According to SCAN+rVV10, Cl substituting for O in AgZn2AlO4 (I-42m) (1 in 20) (remark: doubtful: it includes the strain energy of another functional's geometry) has a ΔE<sub>sub</sub> of 2.49 eV.
At the DFT (PBEsol) level, P-site Se in tetragonal InGa<sub>2</sub>AlP<sub>4</sub> (I-4, No. 82) (1 in every 16 substituted) shows a ΔE<sub>sub</sub> of 0.60 eV.
At the DFT (PBEsol) level, vanadium-site Al in palmierite-type Sr<sub>3</sub>V<sub>2</sub>O<sub>8</sub> (1 in every 8 substituted) (remark: doubtful: two programs disagree under PBEsol) shows a ΔE<sub>sub</sub> of 5.03 eV.
At the hybrid DFT (HSE06) level, Pd-site Ni (site 1 of 4) in tetragonal Pd<sub>9</sub>Al<sub>2</sub>Bi (P4/mmm, No. 123) (1 in every 36 substituted) shows a ΔE<sub>sub</sub> of 0.84 eV.
According to hybrid DFT (HSE06), Co-site Cu (next to 12 Co) in cubic IrCo<sub>7</sub> (Fm-3m, No. 225) (1 in every 28 substituted) (remark: doubtful: it includes the strain energy of another functional's geometry) has a ΔE<sub>sub</sub> of 0.54 eV.
At the DFT (r2SCAN) level, Ti substituting for Hf (next to 10 Hf and 2 Si) in Hf8Si (I4/mmm) (1 in 24) shows a ΔE<sub>sub</sub> of 0.02 eV.
According to AM05, S substituting for I in LiI (Fm-3m) (1 in 27) (remark: doubtful: it includes the strain energy of another functional's geometry) has a ΔE<sub>sub</sub> of 1.95 eV.
At the MACE-MPA-0 (machine-learned potential) level, Ta-site Ti (site 2 of 2) in orthorhombic HfTa<sub>2</sub>NbC<sub>4</sub> (Pmm2, No. 25) (1 in every 8 substituted) shows a ΔE<sub>sub</sub> of -0.55 eV.
According to PET-OMat-S (machine-learned potential), Mg substituting for In in Sr3Ag9In2 (C2/m) (1 in 4) has a ΔE<sub>sub</sub> of -0.03 eV.
At the DFT (PBEsol) level, S-site Te in rhombohedral La<sub>8</sub>P<sub>3</sub>NS<sub>3</sub> (R-3m, No. 166) (1 in every 6 substituted) shows a ΔE<sub>sub</sub> of 1.73 eV.
At the hybrid DFT (HSE06) level, Te-site Cl (next to 2 Cd and 2 Zn) in tetragonal ordered Cd<sub>0.25</sub>Zn<sub>0.75</sub>Te (P-4m2, No. 115) (1 in every 16 substituted) shows a ΔE<sub>sub</sub> of 0.96 eV.
At the DFT (PBEsol) level, C-site P (next to 3 Mo and 3 Zr) in rhombohedral Zr<sub>2</sub>TiMoC<sub>4</sub> (R3m, No. 160) (1 in every 16 substituted) (remark: doubtful: the cell, or its vacuum, may be too small for this result) shows a ΔE<sub>sub</sub> of -0.38 eV.